crystal  system  method  remark  carbon 1s ionisation energy referred to the adsorbate-free surface's vacuum level after calibration against a single measured line [eV]
α-cristobalite SiO<sub>2</sub>(101) with 4.9 Q³ silanols/nm²  C atom (in a molecule with no bond to the surface; bonded to 3 H and C; one of 6 alike) of intact adsorbed 2,2,6,6-tetramethyl-3,5-heptanedione (enol), adsorption density 0.61 nm⁻²  HSE06 ΔSCF on r²SCAN+rVV10 geometries  its lab check passed, but had no case like this  290.31